Computed values

Calculations on Ir2Y5 (space group C2/c) with LDA yield a D(E) averaged from about 0.4 eV below to about 0.4 eV above EF of 1.004 states/eV per atom.
Calculations on a Cr atom occupying a Pt lattice site in A15 PtNb3 (space group Pm-3n) (sublattice concentration 1/8) with LDA yield a D(E) averaged from about 0.4 eV below to about 0.4 eV above EF of 1.010 states/eV per atom.
With HISS, we obtain for a neutral N interstitial defect in AgAu2Ba8P (space group P2/m) (supercell size: 24 atoms) a D(E) averaged from about 0.4 eV below to about 0.4 eV above EF of 0.574 states/eV per atom.
With r²SCAN, we obtain for Zr2HfBa3P6 (space group C2/m) a D(E) averaged from about 0.4 eV below to about 0.4 eV above EF of 0.158 states/eV per atom, a G_VRH of 47.56 GPa, a Young's modulus E in the Hill approximation of 118.0 GPa, an excess enthalpy over a mechanical mixture of R-3m BaZrP2 and R-3m BaHfP2 of 0.422 meV per atom, a νH of 0.240 and a vL (polycrystal) of 5.104 km/s.
With OFR2, we obtain for a neutral vacant Ir site (site 3 of 3) in Ir3Ti4 (space group P-1) (supercell size: 28 atoms) a D(E) averaged from about 0.4 eV below to about 0.4 eV above EF of 0.819 states/eV per atom.
With HSE06, we obtain for an Al atom occupying a Si lattice site in WHfSi (space group Pnma) (sublattice concentration 1/8) a D(E) averaged from about 0.4 eV below to about 0.4 eV above EF of 0.281 states/eV per atom.
Calculations on a neutral native Sn interstitial in cubic antiperovskite SnBa3N (supercell size: 40 atoms) with PBEsol yield a D(E) averaged from about 0.4 eV below to about 0.4 eV above EF of 0.760 states/eV per atom.
With PBEsol, we obtain for a neutral vacant Pd site in Zn3PdBa4 (space group Pmm2) (supercell size: 32 atoms) a D(E) averaged from about 0.4 eV below to about 0.4 eV above EF of 0.910 states/eV per atom.
Calculations on GaZnMgY3 (space group Cm) with HSE06 yield a D(E) averaged from about 0.4 eV below to about 0.4 eV above EF of 0.532 states/eV per atom and an excess enthalpy over a mechanical mixture of P-3m1 Y3Zn2Ga and P-3m1 Y3Mg2Ga of -10.62 meV per atom.
Calculations on Zr substituting for Sc (14-fold site) in Sc4RuInGa2 (space group R-3m) (1 in 16) with r²SCAN+SOC yield a D(E) averaged from about 0.4 eV below to about 0.4 eV above EF of 0.434 states/eV per atom.
Calculations on fluorite-type Sn2Pt with LAK (remark: doubtful) yield a D(E) averaged from about 0.4 eV below to about 0.4 eV above EF of 0.354 states/eV per atom.
Calculations on double perovskite ReInSr2O6 with PBEsol yield a D(E) averaged from about 0.4 eV below to about 0.4 eV above EF of 0.360 states/eV per atom, a degree of spin polarisation around EF of 94.00 %, a G_VRH of 61.89 GPa, a Young's modulus E in the Hill approximation of 164.1 GPa, a max. atomic spin moment ms of 1.035 μB and a νH of 0.326.
Calculations on TiCu5 (space group F-43m) with MGGAC (remark: doubtful: the average over energy may be far from the value at the Fermi level itself, and can even change the other way) yield a D(E) averaged from about 0.4 eV below to about 0.4 eV above EF of 0.562 states/eV per atom.
With HSE03, we obtain for a neutral vacant Ti site (site 1 of 3) in Nb2Ta2Ti3N7 (space group Cm) (supercell size: 42 atoms) a D(E) averaged from about 0.4 eV below to about 0.4 eV above EF of 0.370 states/eV per atom.
Calculations on a neutral vacant Pt site in Pt4YCa3 (space group I4/mmm) (supercell size: 32 atoms) with HSEsol (remark: doubtful) yield a D(E) averaged from about 0.4 eV below to about 0.4 eV above EF of 0.290 states/eV per atom.
With HSE12s, we obtain for Pb substituting for Ga in TiRhPdGa (space group I-4m2) (1 in 8) a D(E) averaged from about 0.4 eV below to about 0.4 eV above EF of 0.427 states/eV per atom.
With N12, we obtain for AgPd2Ca2 (space group C2/m) a D(E) averaged from about 0.4 eV below to about 0.4 eV above EF of 0.361 states/eV per atom.
With MS-B86bl, we obtain for GaAlFeTa6 (space group P-6) a D(E) averaged from about 0.4 eV below to about 0.4 eV above EF of 0.621 states/eV per atom.
Calculations on Mg substituting for Si in Cr3Si (space group Pm-3n) (1 in 8) with rVV10 yield a D(E) averaged from about 0.4 eV below to about 0.4 eV above EF of 0.693 states/eV per atom.
Calculations on Cu2SrSi2 (space group I4/mmm) with LDA yield a D(E) averaged from about 0.4 eV below to about 0.4 eV above EF of 0.338 states/eV per atom.
Calculations on a neutral vacant O site (3-fold site) in ZrLaBa2O6 (space group C2/m) (supercell size: 30 atoms) with r²SCAN yield a D(E) averaged from about 0.4 eV below to about 0.4 eV above EF of 0.710 states/eV per atom.
Calculations on an Au atom occupying a Co lattice site in CuNiCoSi (space group F-43m) (sublattice concentration 1/8) with EV93 yield a D(E) averaged from about 0.4 eV below to about 0.4 eV above EF of 0.582 states/eV per atom, a degree of spin polarisation around EF of -6.45 % and a max. atomic spin moment ms of 0.700 μB.
With r²SCAN, we obtain for a Fe atom occupying a Ni lattice site in Cu5NiCo (space group I4mm) (sublattice concentration 1/5) a D(E) averaged from about 0.4 eV below to about 0.4 eV above EF of 0.504 states/eV per atom, a degree of spin polarisation around EF of -41.58 %, a total spin moment ms of the cell of 14.18 μB and a max. atomic spin moment ms of 3.056 μB.
With HSE06, we obtain for a neutral vacant Pd site (3-fold site) in Bi2Pd4Sr3Sb2 (space group P-3m1) (supercell size: 44 atoms) a D(E) averaged from about 0.4 eV below to about 0.4 eV above EF of 0.270 states/eV per atom.
Calculations on Ni2TiSi2 (space group I4/mmm) with HSE06 yield a D(E) averaged from about 0.4 eV below to about 0.4 eV above EF of 0.493 states/eV per atom.
Calculations on a Zr atom occupying a vanadium lattice site in V2TaGe6 (space group C222) (sublattice concentration 1/8) with PBEsol yield a D(E) averaged from about 0.4 eV below to about 0.4 eV above EF of 0.438 states/eV per atom.
With PBEsol+U, we obtain for a Lu atom occupying a Gd lattice site in Cd2Gd (space group P6/mmm) (25% Lu doping) a D(E) averaged from about 0.4 eV below to about 0.4 eV above EF of 0.627 states/eV per atom, a degree of spin polarisation around EF of 13.64 %, a total spin moment ms of the cell of 23.05 μB and a max. atomic spin moment ms of 7.069 μB.
With vdW-DF3-opt2, we obtain for a neutral H interstitial defect in InSc2YN (space group P4/mmm) (supercell size: 30 atoms) a D(E) averaged from about 0.4 eV below to about 0.4 eV above EF of 0.466 states/eV per atom.
Calculations on U4Re7Si6 (space group Im-3m) with HSEsol yield a D(E) averaged from about 0.4 eV below to about 0.4 eV above EF of 0.496 states/eV per atom.
Calculations on Ni3IrSi4 (space group R3) with mTASK yield a D(E) averaged from about 0.4 eV below to about 0.4 eV above EF of 0.229 states/eV per atom.
Calculations on α-Ta2C (space group P-3m1) with HSE06 yield a D(E) averaged from about 0.4 eV below to about 0.4 eV above EF of 0.180 states/eV per atom.
With r²SCAN, we obtain for a Ge atom occupying a Ni lattice site in CuAl2-type NiTa2 (space group I4/mcm) (12.5% Ge doping) a D(E) averaged from about 0.4 eV below to about 0.4 eV above EF of 0.798 states/eV per atom.